DFT results

Task: estimate the DFT (PBEsol) result for Sc substituting for Ta at a ⟨100⟩ edge dislocation in Ta (No. 229) (Burgers vector ⟨100⟩, line along ⟨011⟩, glide plane (011), one defect per 9.3 Å of line).
Answer: bulk value of the shortest Sc bond length 2.90 Å and q_Löwdin(Sc), bulk 0.31 e